First-principles data

LDA predicts that polar orthorhombic (Pca21) ZrO₂ with Co on 3.12% of the cation sites and compensating vacancies on 1.56% of the O sites (stress-free, one quasi-random Zr31CoO63 cell, uniform polarization reversal with oxygen crossing the cation planes, through Pbcm) (remark: not checked against measurements) has a ΔE_sw (switching barrier) of 122.5 meV per formula unit, a reaction energy of polarization switching, E_final − E_initial, without dopant rearrangement of 0.0 meV per formula unit and a spontaneous polarization P_s (half the switched charge along c) of 65.7 μC cm⁻².
r2SCAN+rVV10 predicts that the polar Pca2₁ phase of Hf₀.₅Zr₀.₅O₂ with 6.25 cat.% Ce ((111) film at -1% biaxial strain, one quasi-random Hf15Zr15Ce2O64 cell, uniform polarization reversal with oxygen crossing the cation planes, through Pbcm) (remark: not checked against measurements) has a ΔE_sw (switching barrier) of 141.5 meV per formula unit, a reaction energy of polarization switching, E_final − E_initial, without dopant rearrangement of 2.9 meV per formula unit, a spontaneous polarization P_s (half the switched charge along c) of 67.3 μC cm⁻² and a spontaneous polarization along the film normal of 39.7 μC cm⁻².
PBEsol predicts that Y-doped wurtzite AlN with Y on 4.17% of cation sites (stress-free, one quasi-random Al46Y2N48 cell, uniform polarization reversal through the layered hexagonal structure) (remark: not checked against measurements) has a ΔE_sw (switching barrier) of 189.0 meV per formula unit and a reaction energy of polarization switching, E_final − E_initial, without dopant rearrangement of 0.0 meV per formula unit.
PBEsol predicts that wurtzite GaN with compensating vacancies on 4.17% of the cation sites and compensating vacancies on 4.17% of the N sites (stress-free, Ga46N46 cell, lowest unconstrained path found for polarization reversal in 48 formula units) (remark: not checked against measurements) has a ΔE_sw (switching barrier) of 82.4 meV per formula unit.